1. GaAlO$_3$ [R3c]: DFT-LDA maximum zone-centre vibrational frequency of the computational cell 730.4 cm⁻¹
2. Ta$_2$ZrHfO$_8$ [I-4]: MACE-MPA-0 (machine-learned potential) maximum zone-centre vibrational frequency of the computational cell 644.1 cm⁻¹
3. Al$_2$LuYO$_6$ [R32]: MACE-MPA-0 (machine-learned potential) maximum zone-centre vibrational frequency of the computational cell 753.8 cm⁻¹
4. Ga$_3$In$_2$AlN$_6$ [C2/m]: PET-OMat-S (machine-learned potential) maximum zone-centre vibrational frequency of the computational cell 610.6 cm⁻¹
5. lithium nitrate [R-3c]: DFT (PBEsol) maximum zone-centre vibrational frequency of the computational cell 1409 cm⁻¹
6. ordered Al$_{0.5}$Ga$_{0.5}$Sb [P-4m2]: DFT (PBE) maximum zone-centre vibrational frequency of the computational cell 316.2 cm⁻¹, enthalpy of mixing ΔH$_{mix}$ from the F-43m end members GaSb and AlSb 3.686 meV per atom
7. TiHfN$_2$Br$_2$ [Pmm2]: PBE+D3(BJ) maximum zone-centre vibrational frequency of the computational cell 832.5 cm⁻¹
8. Si6C3Sn2Ge [Cm]: r2SCAN meta-GGA maximum zone-centre vibrational frequency of the computational cell 726.2 cm⁻¹, enthalpy of mixing ΔH$_{mix}$ from the R3m end members Si$_2$CSn and Si$_2$CGe -4.223 meV per atom
9. NbTe4 [P4/mcc]: DFT (PBEsol) maximum zone-centre vibrational frequency of the computational cell 227.1 cm⁻¹
10. TiZrBa$_2$O$_6$ [Fm-3m]: DFT (PBE) maximum zone-centre vibrational frequency of the computational cell 739.5 cm⁻¹
11. orthorhombic B2CSiZn [Pmn21, orthorhombic]: PET-MAD-S 1.6 (machine-learned potential) (remark: doubtful: it relaxed to a cell whose proportions differ from the given one's by over 8%) maximum zone-centre vibrational frequency of the computational cell 1083 cm⁻¹
12. Ti4N4SO [Cm]: DFT (PBE) maximum zone-centre vibrational frequency of the computational cell 837.5 cm⁻¹
13. SnSiO4 [Pc]: rigid-ion Morse (force field) (remark: doubtful: it relaxed to a cell whose proportions differ from the given one's by over 8%) maximum zone-centre vibrational frequency of the computational cell 1027 cm⁻¹
14. Ga4TeSeS2 [Pm]: PET-OMAD-S (machine-learned potential) maximum zone-centre vibrational frequency of the computational cell 354.4 cm⁻¹
15. Ag$_8$SrBa$_3$As$_8$ [I4/mmm]: PET-OMAD-S (machine-learned potential) maximum zone-centre vibrational frequency of the computational cell 187.0 cm⁻¹, enthalpy of mixing ΔH$_{mix}$ from the I4/mmm end members BaAg$_2$As$_2$ and SrAg$_2$As$_2$ 1.882 meV per atom
16. K2AgSb [Cmcm]: DFT (PBE) maximum zone-centre vibrational frequency of the computational cell 182.1 cm⁻¹